Calculated properties

Crystal & System & Theory & Remark & Activation barrier (from the adsorbed state) [eV] \\
\hline
OH-terminated SiO$_2$(101) (α-cristobalite, single silanols, 4.9 OH nm⁻²) & etch step (*O)3SiF + HCl(g) + NH3(g) → (*O)2SiClF + *OH + NH3(g) (HCl breaking the Si-O back bond, with NH3 as the proton's relay), 1.63 nm² cell & RPBE//r2SCAN+rVV10 & r2SCAN+rVV10 missed its lab check on barriers; a higher saddle may lie on the way; a proton is already shared or passed in the adsorbed state; the saddle covers only a later part of the step & 2.21 \\